DFT results

Task: estimate the PBE result for Co2PBr in P-6m2 (remark: doubtful).
Answer: DOS near EF (about ±0.2 eV) 0.499 states/eV per atom

Q: What does PBEsol give for a Se-for-As substitution in trigonal In₃AsSb₂ in #164 (1 in 4) (remark: doubtful)?
A: The DOS near EF (about ±0.4 eV) is 0.454 states/eV per atom.